First-principles data

## Al4Fe3 (I4/mmm, tetragonal)
r²SCAN results
average volume per atom: 12.7 Å³ per atom

## Sr4Ba3O7 (R-3m, rhombohedral), (01-114) facet, atoms: as cut
r2SCAN+rVV10 results
ionisation potential from a semi-local functional: 4.21 eV
CBM depth below vacuum (semi-local functional): 1.20 eV